Compound & Symmetry & Case & Method & Result \\
\hline
Pt2Si3C3Sn2 & P3m1 & - & GGA-PBEsol & a 3.203 Å; lattice constant c 16.56 Å \\
Ge9Si & #8 & - & LDA & a 6.850 Å; lattice constant b 3.977 Å; lattice constant c 16.31 Å; mass density 5.142 g/cm³; ⟨dNN⟩ 2.419 Å; mean separation ⟨d⟩ between silicon and its 4 closest neighbors 2.406 Å \\
Pb2SSe & #31 & - & GGA-PBEsol & a 4.237 Å; lattice constant b 12.01 Å; lattice constant c 4.243 Å; mass density 8.080 g/cm³; ⟨dNN⟩ 2.947 Å; minimum interatomic distance 2.922 Å \\
Ni2SrAs2 & #139 & phosphorus at the arsenic position, doped with 10% phosphorus, biaxially strained by +3% in the ordered crystal's own (001) plane & GGA-PBE & a 4.279 Å; lattice constant c 10.05 Å; doped-site bond distance d_avg, averaged over the 4 nearest neighbours 2.240 Å; ΔV/V (per-atom volumes) -1.007 % \\
Sn3CGe2 & #156 & - & GGA-PBEsol & a 4.062 Å; lattice constant c 10.14 Å; mass density 5.885 g/cm³; ⟨dNN⟩ 2.419 Å; minimum interatomic distance 2.196 Å \\
IrMo3 & #131 & tantalum at the molybdenum position (site 2 of 2), 1-in-24 doping, with -1.2% equibiaxial strain parallel to (001) & GGA-PBEsol & a 4.881 Å; lattice constant c 4.999 Å; doped-site bond distance d_avg, averaged over the 14 nearest neighbours 2.868 Å; ΔV/V (per-atom volumes) 0.353 % \\
AlGaNAs & #156 & - & GGA-PBE & a 3.620 Å; lattice constant c 6.033 Å; mass density 4.503 g/cm³; ⟨dNN⟩ 2.078 Å; minimum interatomic distance 1.889 Å \\
InGa3TeSe3 & P1 & Si substituting for Ga (site 5 of 6), 1 in 12 & PBE+D3(BJ) & a 3.927 Å; lattice constant b 6.787 Å; lattice constant c 16.60 Å; doped-site bond distance d_avg, averaged over the 4 nearest neighbours 2.412 Å; ΔV/V (per-atom volumes) -0.374 % \\